- monoclinic hafnium(IV) oxide, technetium-on-hafnium substitution, net spin 2 μB at charge -1 and 1 μB at charge -2: r²SCAN (remark: this method missed its lab check) trap level Et − Ev (2-/-) 4.11 eV, trap depth Ec − Et (2-/-) 0.48 eV